| Compound | System | Functional | Remark | Work function with the adsorbate [eV] |
|---|---|---|---|---|
| bare NiSi(010), in the setting Pnma, whose b is the shortest axis | intact adsorbed RuCp2, coverage 0.89 per nm² | r²SCAN on r²SCAN+rVV10 geometries | the thin slab distorts; the surface is metastable, as it has a lower form; partly dissociated, with a bond stretched by over 18% | 3.70 |